hybrid DFT (HSE06) predicts that a complex of a carbon self-interstitial and a substitutional aluminum impurity (Cᵢ–Al_{C}) in cubic diamond (C) (charge 0, spin 1/2, about C1 symmetry, nucleus: C with 3 C at 1.33 to 1.44 Å, part of the defect and with the most spin) has an isotropic ¹³C hyperfine coupling a of 90.2 MHz, an axial ¹³C hyperfine coupling b (A∥ = a + 2b) of 80.4 MHz, a net spin on the atom (in its Voronoi cell) of 0.667 electrons, a net s spin on the atom (in its PAW sphere) of 0.027 electrons and a net p spin on the atom (in its PAW sphere) of 0.433 electrons.

PBEsol on HSE06 geometries predicts that a complex of a carbon vacancy and a sulfur atom occupying a carbon lattice site (V_{C}–S_{C}) in 4H-SiC [P6₃mc, No. 186] (4H polytype, charge +1, spin 1/2, on the hexagonal site of C and the quasi-cubic site of C, about Cs symmetry, nucleus: C with 4 Si at 1.85 to 1.89 Å, 1.89 Å from the atom with the most spin, mean of 2 alike) has an isotropic ¹³C hyperfine coupling a of 5.34 MHz, an axial ¹³C hyperfine coupling b (A∥ = a + 2b) of 1.89 MHz and a net spin on the atom (in its Voronoi cell) of 0.018 electrons.